Simulation summary

## (2×1) Si(001) with H termination everywhere else, band of the scissor of AsH2 bonded to Ge (one mode per cell) at the reacting site after the step AsH3(g) → AsH2* + H* (at the two atoms of one dimer (bare Ge and bare Ge)), 2.4 nm² cell
PBEsol results
remark: the product may have lower forms
ω_harm: 934 1/cm

## a-SiO2 with 4.1 surface OH sites per nm², gain peak (mostly the rock of CH3 bonded to N; the higher in wavenumber of 2 such) in the infrared difference spectrum (after less before, reacting groups only, field normal to the surface, 20 cm-1 line width) of the step O-H* + SiMe2(NMe2)2 → O-SiMe(NMe2)2* + CH4, 1.5 nm² cell
r2SCAN+rVV10 results
remark: such values missed their lab check in r2SCAN+rVV10; one small patch, and a learned potential made the glass; the product may have lower forms
ω_harm: 1271 1/cm

## β-Si3N4 (P63/m), C on Si's site next to Ge on Si's site, charge 0, Cs symmetry, local vibrational mode: the 2nd highest of 4, in a phonon gap
r²SCAN results
remark: its lab check passed, but had no case like this
harmonic vibrational wavenumber: 791 1/cm
harmonic vibrational wavenumber after ¹²C → ¹³C isotopic substitution of the defect's C: 785 1/cm

## hydroxyl-terminated monoclinic HfO2(-111) with 2.3 terminal and 2.3 bridged OH per nm², band of the O-H stretch of hydrogen-bonded OH bonded to two Hf (the higher in wavenumber of 2 such; one mode per cell) at the reacting site after the step O-H* + WF6 → O-WF5* + HF, 1.3 nm² cell
r2SCAN+rVV10 results
remark: such values missed their lab check in r2SCAN+rVV10; the product may have lower forms
ω_harm: 3569 1/cm
harmonic wavenumber with deuterium substituted for hydrogen: 2600 1/cm

## 2H-molybdenum disulphide, (N_S–Vac_S) defect complex, 2H polytype, at the measured lattice, charge +1, C3v symmetry, local vibrational mode: the 2nd highest of 2
HSE06 results
remark: the structure may be metastable in r2SCAN; may lie within the host's longitudinal optical band
harmonic vibrational wavenumber: 491 1/cm

## 4H-SiC (P63mc), Ti on Si's site next to interstitial C, 4H polytype, charge 0, Cs symmetry, local vibrational mode: the 3rd highest of 3, mostly of atoms other than the defect's C, in a phonon gap
r²SCAN results
remark: its lab check passed, but had no case like this
harmonic vibrational wavenumber: 674 1/cm
harmonic vibrational wavenumber after ¹²C → ¹³C isotopic substitution of the defect's C: 673 1/cm
harmonic LVM frequency ω with ¹³C instead of ¹²C at one neighbour 1.34 Å from the defect C atom: 659 1/cm